## Co2RhAg2Al5 (Amm2)
r2SCAN results
heat of formation: -0.4 eV atom⁻¹

## HfZr2 (P6/mmm)
HSE06 results
remark: doubtful: it includes the strain energy of another functional's geometry
heat of formation: 0.0 eV atom⁻¹

## TaW4 (I4/m)
r²SCAN+SOC results
remark: doubtful: it includes the strain energy of another functional's geometry
heat of formation: -0.1 eV atom⁻¹

## Ti3FeN (Cmcm)
PET-OMat-S (machine-learned potential) results
heat of formation: -0.9 eV atom⁻¹

## beta-Nb2C
r²SCAN+SOC results
remark: doubtful: it includes the strain energy of another functional's geometry
heat of formation: -0.6 eV atom⁻¹
measured: Nb2C (phase not stated): formation enthalpy = -45.4 kcal/mol (298 K)

## Co4In4Sn2BiSb (Pm)
r2SCAN results
heat of formation: 0.1 eV atom⁻¹

## RhSn2 (I4/mcm)
r²SCAN+SOC results
heat of formation: -0.4 eV atom⁻¹

## GeTe2 (P4_12_12)
HSE06 results
heat of formation: 0.0 eV atom⁻¹